amorphous Co44Fe20Si19B17 by r2SCAN meta-GGA (remark: a learned potential made the glass; this method failed its lab check) => vibrational thermal conductivity at 300 K 0.84 W/(m K)
amorphous Fe75P18W7 by r2SCAN meta-GGA (remark: a learned potential made the glass; this method failed its lab check) => vibrational thermal conductivity at 300 K 0.76 W/(m K)